Calculated properties

r²SCAN run on Li7TlCo8C32O32 (R3m), (11-20) surface, no spin finished: specific surface energy = 0.1 J/m^2
r²SCAN run on hermannroseite (CaCu(PO4)(OH)), (100) surface plane finished: specific surface energy = 0.7 J/m^2
HSEsol run on Mg11InSe8S4 (P1) finished: computed fundamental gap including spin–orbit effects = 1.10 eV, mass density = 3.16 g/cc, energy relative to competing phases = 86 meV per atom
the study of a defect (r2SCAN+rVV10, against HSE06's band edges, with one trapped carrier's self-interaction removed) run on Be3(SH)2Se2 (Fdd2), Li on Be's site finished: mid-gap defect formation energy in the most favourable chemical-potential limit = -0.14 eV